{"compound": "rhombohedral lanthanum yttrium lutetium oxide La2YLuO6", "space_group": "R3", "system": "neutral O vacancy (V_O) (site 1 of 2), 30-site supercell, all Δμ = 0 relative to the elemental phases", "method": "HSE06", "E_form [eV]": 6.60}
{"compound": "monoclinic zirconium niobium titanium silicide ZrNbTi6Si8", "space_group": "P2/m", "system": "neutral Si vacancy (V_Si) (next to 1 Nb, 4 Si, 5 Ti and 2 Zr), 32-site supercell, all Δμ = 0 relative to the elemental phases", "method": "HSE06", "remark": "doubtful: it includes the strain energy of another functional's geometry", "E_form [eV]": 2.01}